Computed values

| Formula | Symmetry | Theory | Result |
|---|---|---|---|
| tetragonal Ca$_2$FN | I4$_1$/amd, tetragonal | r2SCAN | quadrupole coupling size (N) 0.438 MHz; highest NQR line (N) 0.328 MHz; field gradient Vzz (F) 0.44 ×10²¹ V/m²; field gradient's asymmetry (F) 0.00 |
| rhombohedral Ce$_3$K$_3$MnS$_8$ | R-3m, rhombohedral | r2SCAN+rVV10 | quadrupole coupling size (Mn) 10.1 MHz; highest NQR line (Mn) 3.02 MHz |
| tetragonal AuHfNZr$_2$ | P4/mmm, tetragonal | r2SCAN | quadrupole coupling size (Zr) 58.9 MHz; highest NQR line (Zr) 17.6 MHz; field gradient Vzz (N) 0.17 ×10²¹ V/m²; field gradient's asymmetry (N) 0.00; quadrupole coupling size (N) 0.082 MHz; highest NQR line (N) 0.061 MHz |
| tetragonal AcBrLa$_2$O$_4$ | P4/mmm, tetragonal | r2SCAN | quadrupole coupling size (Br) 44.3 MHz; highest NQR line (Br) 22.1 MHz |
| orthorhombic B$_4$GdRe | Pbam, orthorhombic | r2SCAN | quadrupole coupling size (Re) 417 MHz; highest NQR line (Re) 122 MHz |
| Cu2CoGaO4 | P-3m1 | r2SCAN+U | quadrupole coupling size (Co) 5.52 MHz; highest NQR line (Co) 1.18 MHz; field gradient Vzz (Ga) 2.01 ×10²¹ V/m²; field gradient's asymmetry (Ga) 0.00; quadrupole coupling size (Ga) 8.32 MHz; highest NQR line (Ga) 4.16 MHz |
| LaSbSe | P4/nmm | r2SCAN+rVV10 | quadrupole coupling size (Sb) 578 MHz; highest NQR line (Sb) 173 MHz; field gradient Vzz (Se) -4.77 ×10²¹ V/m²; field gradient's asymmetry (Se) 0.00 |
| monoclinic AlF$_3$H$_6$N$_2$ | C2/m, monoclinic | r2SCAN+rVV10 | quadrupole coupling size (N) 2.60 MHz; highest NQR line (N) 2.04 MHz |